Simulation summary

formula; symmetry; method; result
Pd2RhTa; P4/mmm, No. 123; DFT-r2SCAN; "imaginary part of the interband dielectric function at 0.5 eV 8.9; imaginary part of the interband dielectric function at 0.75 eV 13; imaginary part of the interband dielectric function at 1 eV 19; imaginary part of the interband dielectric function at 1.25 eV 30; imaginary part of the interband dielectric function at 1.5 eV 37; imaginary part of the interband dielectric function at 2 eV 43"
CuGeMg2Se4; I-42m, No. 121; r²SCAN+rVV10; "imaginary part of the interband dielectric function at 3 eV 2.5; imaginary part of the interband dielectric function at 5 eV 4.8"
Cu3Mg2Sc3; Immm, No. 71; DFT-r2SCAN; "imaginary part of the interband dielectric function at 0.5 eV 63; imaginary part of the interband dielectric function at 0.75 eV 32; imaginary part of the interband dielectric function at 1 eV 22; imaginary part of the interband dielectric function at 1.25 eV 20; imaginary part of the interband dielectric function at 1.5 eV 18; imaginary part of the interband dielectric function at 2 eV 12"
Au2MgZr; P4/mmm, No. 123; DFT-r2SCAN; "imaginary part of the interband dielectric function at 0.5 eV 42; imaginary part of the interband dielectric function at 0.75 eV 33; imaginary part of the interband dielectric function at 1 eV 33; imaginary part of the interband dielectric function at 1.25 eV 23; imaginary part of the interband dielectric function at 1.5 eV 13; imaginary part of the interband dielectric function at 2 eV 11"
La2RhGe; P21/m; DFT-r2SCAN; "imaginary part of the interband dielectric function at 0.5 eV 23; imaginary part of the interband dielectric function at 0.75 eV 27; imaginary part of the interband dielectric function at 1 eV 27; imaginary part of the interband dielectric function at 1.25 eV 26; imaginary part of the interband dielectric function at 1.5 eV 21; imaginary part of the interband dielectric function at 2 eV 17"
IrMgSn; F-43m, No. 216; DFT-r2SCAN; "imaginary part of the interband dielectric function at 0.5 eV 9.8; imaginary part of the interband dielectric function at 0.75 eV 14; imaginary part of the interband dielectric function at 1 eV 28; imaginary part of the interband dielectric function at 1.25 eV 36; imaginary part of the interband dielectric function at 1.5 eV 16; imaginary part of the interband dielectric function at 2 eV 12"
La2Au4Ga3Si; P-4m2; DFT-r2SCAN; "imaginary part of the interband dielectric function at 0.5 eV 74; imaginary part of the interband dielectric function at 0.75 eV 37; imaginary part of the interband dielectric function at 1 eV 26; imaginary part of the interband dielectric function at 1.25 eV 19; imaginary part of the interband dielectric function at 1.5 eV 17; imaginary part of the interband dielectric function at 2 eV 20"
Tm3Ni6Ga2; Im-3m; DFT-r2SCAN; "imaginary part of the interband dielectric function at 3 eV 10; imaginary part of the interband dielectric function at 5 eV 5.8"
S3Se2Sn6Te; C2/m, No. 12; r²SCAN+rVV10; "imaginary part of the interband dielectric function at 3 eV 19; imaginary part of the interband dielectric function at 5 eV 6.7"
ScCo4P2; P42/mnm; DFT-r2SCAN; "imaginary part of the interband dielectric function at 3 eV 14; imaginary part of the interband dielectric function at 5 eV 7.4"
BiNb6Sb; Pm-3, No. 200; DFT-r2SCAN; "imaginary part of the interband dielectric function at 0.5 eV 95; imaginary part of the interband dielectric function at 0.75 eV 56; imaginary part of the interband dielectric function at 1 eV 41; imaginary part of the interband dielectric function at 1.25 eV 37; imaginary part of the interband dielectric function at 1.5 eV 40; imaginary part of the interband dielectric function at 2 eV 29"
BIr6Pa2; Fm-3m, No. 225; DFT-r2SCAN; "imaginary part of the interband dielectric function at 3 eV 19; imaginary part of the interband dielectric function at 5 eV 15"
Fe3Rh3V2; Pmmm, No. 47; DFT-r2SCAN; "imaginary part of the interband dielectric function at 3 eV 23; imaginary part of the interband dielectric function at 5 eV 7.4"
Ni2YZn4; P42/mnm, No. 136; DFT-r2SCAN; "imaginary part of the interband dielectric function at 0.5 eV 74; imaginary part of the interband dielectric function at 0.75 eV 52; imaginary part of the interband dielectric function at 1 eV 41; imaginary part of the interband dielectric function at 1.25 eV 27; imaginary part of the interband dielectric function at 1.5 eV 24; imaginary part of the interband dielectric function at 2 eV 18"
AgMg4Sc5; P4/mmm, No. 123; DFT-r2SCAN; "imaginary part of the interband dielectric function at 3 eV 7.1; imaginary part of the interband dielectric function at 5 eV 6.6"
LaGeSb; Cmcm; r²SCAN+rVV10; "imaginary part of the interband dielectric function at 3 eV 16; imaginary part of the interband dielectric function at 5 eV 8.7"
NiZn2Al6; P-62m; DFT-r2SCAN; "imaginary part of the interband dielectric function at 0.5 eV 46; imaginary part of the interband dielectric function at 0.75 eV 43; imaginary part of the interband dielectric function at 1 eV 37; imaginary part of the interband dielectric function at 1.25 eV 49; imaginary part of the interband dielectric function at 1.5 eV 56; imaginary part of the interband dielectric function at 2 eV 40"
O6ReTc; Fm-3m, No. 225; DFT-r2SCAN; "imaginary part of the interband dielectric function at 3 eV 10; imaginary part of the interband dielectric function at 5 eV 2.1"
TiNb6Mo5; Cmmm; DFT-r2SCAN; "imaginary part of the interband dielectric function at 3 eV 19; imaginary part of the interband dielectric function at 5 eV 21"
GaMg2Pt3; R-3m, No. 166; DFT-r2SCAN; "imaginary part of the interband dielectric function at 3 eV 12; imaginary part of the interband dielectric function at 5 eV 7.3"
Ge4InNi2Y4; C2/m, No. 12; DFT-r2SCAN; "imaginary part of the interband dielectric function at 0.5 eV 31; imaginary part of the interband dielectric function at 0.75 eV 25; imaginary part of the interband dielectric function at 1 eV 26; imaginary part of the interband dielectric function at 1.25 eV 25; imaginary part of the interband dielectric function at 1.5 eV 23; imaginary part of the interband dielectric function at 2 eV 21"
Zr6WRh5; Immm; DFT-r2SCAN; "imaginary part of the interband dielectric function at 3 eV 16; imaginary part of the interband dielectric function at 5 eV 14"
Ga5Mg5Pt2; C2/m, No. 12; DFT-r2SCAN; "imaginary part of the interband dielectric function at 3 eV 12; imaginary part of the interband dielectric function at 5 eV 5.0"
B4HoRe; Pbam, No. 55; DFT-r2SCAN; "imaginary part of the interband dielectric function at 0.5 eV 55; imaginary part of the interband dielectric function at 0.75 eV 20; imaginary part of the interband dielectric function at 1 eV 11; imaginary part of the interband dielectric function at 1.25 eV 16; imaginary part of the interband dielectric function at 1.5 eV 17; imaginary part of the interband dielectric function at 2 eV 15"
BIrLi; Fddd, No. 70; DFT-r2SCAN; "imaginary part of the interband dielectric function at 3 eV 16; imaginary part of the interband dielectric function at 5 eV 7.3"
PPd2SnSr; P4/nmm, No. 129; DFT-r2SCAN; "imaginary part of the interband dielectric function at 3 eV 3.8; imaginary part of the interband dielectric function at 5 eV 6.5"
IrPdAl2; P4/mmm; DFT-r2SCAN; "imaginary part of the interband dielectric function at 3 eV 7.5; imaginary part of the interband dielectric function at 5 eV 6.7"
Mg2Ag5In; Pbam; DFT-r2SCAN; "imaginary part of the interband dielectric function at 0.5 eV 69; imaginary part of the interband dielectric function at 0.75 eV 38; imaginary part of the interband dielectric function at 1 eV 18; imaginary part of the interband dielectric function at 1.25 eV 12; imaginary part of the interband dielectric function at 1.5 eV 13; imaginary part of the interband dielectric function at 2 eV 14"
IrMnPd6; Fm-3m, No. 225; DFT-r2SCAN; "imaginary part of the interband dielectric function at 0.5 eV 158; imaginary part of the interband dielectric function at 0.75 eV 61; imaginary part of the interband dielectric function at 1 eV 35; imaginary part of the interband dielectric function at 1.25 eV 27; imaginary part of the interband dielectric function at 1.5 eV 20; imaginary part of the interband dielectric function at 2 eV 15"
AuGe3Pt; C2/m, No. 12; DFT-r2SCAN; "imaginary part of the interband dielectric function at 3 eV 17; imaginary part of the interband dielectric function at 5 eV 6.8"
MgCoGa; Imma; DFT-r2SCAN; "imaginary part of the interband dielectric function at 0.5 eV 18; imaginary part of the interband dielectric function at 0.75 eV 24; imaginary part of the interband dielectric function at 1 eV 41; imaginary part of the interband dielectric function at 1.25 eV 32; imaginary part of the interband dielectric function at 1.5 eV 28; imaginary part of the interband dielectric function at 2 eV 20"
BaPdBr5; C2/c; r²SCAN+rVV10; "imaginary part of the interband dielectric function at 0.5 eV 0.81; imaginary part of the interband dielectric function at 0.75 eV 1.6; imaginary part of the interband dielectric function at 1 eV 1.5; imaginary part of the interband dielectric function at 1.25 eV 1.6; imaginary part of the interband dielectric function at 1.5 eV 2.2; imaginary part of the interband dielectric function at 2 eV 3.7"